MACE-MPA-0+D3(BJ) (machine-learned potential) gives monoclinic Zn2SnGe2O8 (C2/m) an elastic-constant Debye temperature T_D of 374.0 K.
PBEsol gives trigonal TlAl3P4 (P3m1) an elastic-constant Debye temperature T_D of 373.5 K.
PET-OMAD-S (machine-learned potential) gives monoclinic WAlO4 (P2_1/c) an elastic-constant Debye temperature T_D of 601.4 K.
PBEsol predicts that orthorhombic Pb5Se4Te (Immm) has an elastic-constant Debye temperature T_D of 199.1 K.